rigid-ion Morse (force field) gives Si2GeO6 in C222 (+2% biaxial strain in the (001) plane) a cell volume per atom of 15.1 Å³/atom.
PBEsol predicts that PrCuAl3 in I4mm has a cell volume per atom of 18.6 Å³/atom.
PBE predicts that MgDy4Co in F-43m has a cell volume per atom of 25.8 Å³/atom.
PBE predicts that In5As2Sb3 in R3m (at 0.5 GPa) has a cell volume per atom of 33.3 Å³/atom.
GFN1-xTB (tight binding) predicts that In5P2As3 in Imm2 (+2% biaxial strain in the (010) plane) has a cell volume per atom of 28.0 Å³/atom.
PBE predicts that GaYN2 in P3m1 has a cell volume per atom of 15.1 Å³/atom.
EAM (force field) gives WMo2 in Fmmm (+1% uniaxial strain along [001]) a cell volume per atom of 15.8 Å³/atom.
PBEsol gives ZnCd2F2Br4 in Pmmm a cell volume per atom of 28.1 Å³/atom.